Simulation summary

Formula  System  Theory  Remark  Infrared intensity (per cell, field normal to the surface) [km/mol]
SiO2(101) (α-cristobalite, 4.9 single silanols/nm²)  band of the C-H stretch of CH3 bonded to N (one mode per cell) at the reacting site after the step Hf-O-H* + SiH(NMe2)3 → Hf-O-SiH(NMe2)2* + HNMe2 (earlier: HfCl4 binds at O-H and loses Cl as HCl, then H2O replaces the grafted group's Cl with OH, releasing HCl (three times)), 1.6 nm² per periodic cell  r²SCAN+rVV10  not checked against measurements; the product may have lower forms  1.0